compound	symmetry	system	theory	remark	defect formation energy [eV]
Mg-V-Ru-Co compound MgVRuCo	F$\bar{4}$3m, #216	neutral Ru antisite on the Mg site (Ru$_{\mathrm{Mg}}$), 32-atom cell, from the pure elements	DFT-PBEsol	-	1.3
Ag-Zn-Sn compound Ag$_{6}$Zn$_{6}$Sn	C2/m, #12	neutral Sn antisite on the Zn site (Sn$_{\mathrm{Zn}}$) (site 2 of 2), 26-atom cell, from the pure elements	DFT (LDA)	doubtful: it includes the strain energy of another functional's geometry	0.6
Ni-In-Sn compound Ni$_{6}$InSn	P$\bar{6}$m2, #187	neutral In antisite on the Ni site (In$_{\mathrm{Ni}}$) (site 1 of 2), 24-atom cell, from the pure elements	DFT (LDA)	doubtful: it includes the strain energy of another functional's geometry	0.5
Ru-Ir-Cu-Al compound Ru$_{3}$IrCu$_{2}$Al$_{6}$	P4mm, #99	neutral Ru vacancy defect (Vac$_{\mathrm{Ru}}$) (site 1 of 3), 48-atom cell, from the pure elements	SG4	doubtful: it includes the strain energy of another functional's geometry	1.5
beta-indium(II) selenide	-	neutral interstitial Li atom (Li$_{\mathrm{i}}$), 32-atom cell, Se-rich	PBEsol+D3(BJ)	doubtful: it includes the strain energy of another functional's geometry	-1.0
beryllium zinc telluride (BeZnTe$_{2}$)	Pmc2$_{1}$, #26	neutral interstitial Kr atom (Kr$_{\mathrm{i}}$), 32-atom cell, from the pure elements	PET-OMat-S (machine-learned potential)	-	3.6
indium gallium aluminum arsenide (In$_{3}$GaAl$_{2}$As$_{6}$)	Cm, #8	neutral Al antisite on the In site (Al$_{\mathrm{In}}$) (site 1 of 3), 36-atom cell, from the pure elements	DFT-PBEsol	-	-0.5
SnGe3	I-42d	neutral H interstitial, 32-atom cell, Ge-rich	DFT (LDA)	doubtful: it includes the strain energy of another functional's geometry	0.9